First-principles data

Formula  System  Theory  Remark  Stable charge across the gap of amorphous InGa3Zn2O8 [e]
an O vacancy near the interface of amorphous HfO2 on amorphous InGa3Zn2O8  1.4 Å into the amorphous InGa3Zn2O8 from interface 1  TASK  one site in one model; shallow levels aren't counted; includes a wider rearrangement of the stack; a lower structure may be missing  2
hydrogen interstitial close to the amorphous Al2O3/amorphous InGa3Zn2O8 interface  depth of 1.5 Å in amorphous InGa3Zn2O8 from interface 2, 1 O neighbor(s) in charge state +1, 1 Al and 1 Zn neighbor(s) in charge state -1  HISS  one site in one model; shallow levels aren't counted  1